Computed values

Task: estimate the r2SCAN+rVV10 result for a tantalum dopant on a zirconium site (Ta<sub>Zr</sub>) in ZrSn<sub>2</sub>S<sub>6</sub> in P-3m1 (1-in-4 replacement) (remark: doubtful: the moment doesn't fit the electron count, so bands are partly filled on this k-mesh).
Answer: theoretical largest eigenvalue gap in the neighborhood of the Fermi level 0.734 eV and theoretical HOMO-LUMO energy gap ΔE<sub>HL</sub> 0.000 eV

Q: What does revPBE give for the (010) surface of TaNbAsP in Imm2 (5.1 Å film)?
A: The density of states within about 0.2 eV of the Fermi energy is 0.922 states/eV per atom.

Q: What does r2SCAN give for a tungsten dopant on a niobium site (W<sub>Nb</sub>) in MgTaNbO<sub>6</sub> in P-42<sub>1</sub>m (1-in-4 replacement)?
A: The net magnetic moment of the simulation cell (spin only) is 1 μ_B.

Task: estimate the revPBE result for FeCo<sub>4</sub> in I4/mmm.
Answer: density of states within about 0.2 eV of the Fermi energy 0.892 states/eV per atom, spin polarization near the Fermi level -63.20 % and largest atomic spin magnetic moment 2.562 μ_B

Q: What does PBEsol+D3(BJ) give for a selenium dopant on an arsenic site (Se<sub>As</sub>) in ordered InAs<sub>0.25</sub>P<sub>0.75</sub> in P-43m (1-in-4 replacement)?
A: The theoretical largest eigenvalue gap in the neighborhood of the Fermi level is 0.207 eV and the theoretical HOMO-LUMO energy gap ΔE<sub>HL</sub> is 0.000 eV.

Q: What does HSE06 give for a freestanding sheet of AgInCl4 in C2/m (2 monolayers)?
A: The theoretical bandgap is 3.38 eV.

Q: What does LDA give for ZrTiNb in P-6m2?
A: The theoretical bandgap is 0.00 eV.

Task: estimate the PBE result for the S-phase MgCuAl<sub>2</sub> (001) surface (7.1 Å thick film).
Answer: specific surface energy 1.30 J m-2

Q: What does PBEsol give for a neutral Te vacancy (site 2 of 3) in a sheet of GeSc2SeTe3 (28-atom cell) (remark: doubtful)?
A: The electron work function is 5.55 eV.

Task: estimate the PBE result for InGaAl2SiO8 in Cm.
Answer: ρ<sub>calc</sub> 4.688 g/cm^3, nearest-neighbor distance averaged over all atoms 1.854 Å, cell parameter a 12.39 Å, b lattice parameter 2.961 Å, c-axis length 9.518 Å and lattice angle β of the conventional cell 126.8 °

Task: estimate the HSE06@PBE result for the SnS<sub>2</sub> (001) surface in Fd-3m (10.5 Å thick film).
Answer: theoretical direct gap E<sub>g</sub>,dir 1.824 eV
When bulk SnS2 (CdI2 type (C6), P-3m1) is measured, the smallest direct gap is 2.88 eV (direct transition, optical absorption).

Q: What does PBEsol give for a neutral tantalum vacancy (V<sub>Ta</sub>) in BaTaS<sub>3</sub> in P6<sub>3</sub>/mmc (30-atom cell, chemical potentials of the pure elements) (remark: doubtful: it includes the strain energy of another functional's geometry)?
A: The E<sub>form</sub> is 2.22 eV.

Q: What does r2SCAN give for Co4Pt2TiNiAl8 in Imm2?
A: The density of states within about 0.4 eV of the Fermi energy is 0.500 states/eV per atom.

Task: estimate the WC result for the KNaSe (100) surface in Pnma (8.1 Å thick film).
Answer: CBM depth below vacuum 1.67 eV

Q: What does PBEsol give for NiCu<sub>2</sub> in Immm?
A: The formation energy from the elements is 0.02 eV atom⁻¹.

Task: estimate the PBEsol result for Zr2VN3 in P-3m1 (remark: doubtful).
Answer: lowest optical-branch frequency at the BZ center (negative for an imaginary mode) 150.7 cm-1